Simulation summary

amorphous SiO₂ with 4.1 OH/nm², band of the bend of OH bonded to Si (mixed with the Si-O stretch of OH bonded to Si; motion of the slab's own bonds; the higher in wavenumber of 2 such; one mode per cell) at the reacting site before the step O-H* + Si2Cl6 → O-Si(SiCl3)Cl2* + HCl (SiCl3 = trichlorosilyl), 1.5 nm² supercell; r2SCAN+rVV10 (remark: not checked against measurements; one small patch, and a learned potential made the glass; less sure, as it couples to atoms that were held); infrared band strength per cell for out-of-plane polarisation: 79 km/mol
hydroxylated monoclinic HfO₂(-111) slab carrying 2.3 bridging and 2.3 terminal OH groups per square nanometer, band of the antisymmetric C-H stretch of CH2 bonded to C and Zn (one mode per cell) at the reacting site after the step O-H* + ZnEt2 → O-ZnEt* + C2H6, 1.3 nm² supercell; r2SCAN+rVV10 (remark: not checked against measurements; the product may have lower forms); infrared band strength per cell for out-of-plane polarisation: 0.1 km/mol
otherwise H-covered Si(001)-2×1, band of the twist of SiH2 bonded to two Si (one mode per cell) at the reacting site before the step Cl* + H* → HCl(g) (with one atom from each of two neighbouring top atoms that aren't dimerised (SiH-Cl and SiH-H); each site atom also has an outer H), 2.4 nm² cell; r2SCAN+rVV10 (remark: not checked against measurements; this method's intensities are noisy on Si and Ge, and weak ones by twofold or more); infrared band strength per cell for out-of-plane polarisation: 0.4 km/mol
hydrogen-covered (100) face of Si₀.₅Ge₀.₅ (2×1 phase, one H bound to each dimer atom), band of the bend of SiH bonded to two Ge and Si (2 modes per cell) at the reacting site after the step Si-H* + Hf(NMe2)4 → Si-Hf(NMe2)3* + HNMe2, 1.2 nm² supercell; r2SCAN+rVV10 (remark: not checked against measurements; this method's intensities are noisy on Si and Ge, and weak ones by twofold or more; one random arrangement of the alloy; the product may have lower forms); infrared band strength per cell for out-of-plane polarisation: 0.1 km/mol
OH-terminated α-Al₂O₃(0001) with 15.3 bridging OH nm⁻², band of the bend of CH bonded to two C and Hf (the 8th highest in wavenumber of 8 such; one mode per cell) at the reacting site after the step O-H* + Hf(MeCp)2Me(OMe) → O-Hf(MeCp)2(OMe)* + CH4, 1.4 nm² supercell; PBEsol (remark: not checked against measurements; the product may have lower forms; rough, from few k-points); infrared intensity per cell, sum of the two in-plane polarizations: 24 km/mol
β-Si₃N₄(0001) with 6.0 NH₂/nm² and 6.0 NH/nm², band of the antisymmetric Si-N stretch of NH bonded to two Si (mixed with the bend of NH bonded to two Si; one mode per cell) at the reacting site after the step N-H* + MoF6 → N-MoF5* + HF, 1.5 nm² supercell; r2SCAN+rVV10 (remark: not checked against measurements; the product may have lower forms; less sure, as it couples to atoms that were held); infrared band strength per cell for out-of-plane polarisation: 3.4 km/mol
GaN(0001), with OH on three in four of the top Ga atoms and H2O on the rest, band of the Ga-O stretch of OH bonded to Ga (mixed with the torsion of OH bonded to Ga; motion of the slab's own bonds; 10 modes per cell), 1.0 nm² cell; PBEsol (remark: not checked against measurements; the slab has an unscreened polarization field); infrared band strength per cell for out-of-plane polarisation: 140 km/mol
AlN(10-10) with NH₂ and H coadsorbed one per site on all first-layer Al and N atoms respectively, band of the rock of CH3 bonded to Si (mixed with the rock of NH2 bonded to Al; the 2nd highest in wavenumber of 3 such; 2 modes per cell) at the reacting site after the step N-H* + SiMe3(NMe2) → N-SiMe3* + HNMe2, 0.9 nm² supercell; PBEsol (remark: not checked against measurements; the product may have lower forms; rough, from few k-points); infrared intensity per cell, sum of the two in-plane polarizations: 170 km/mol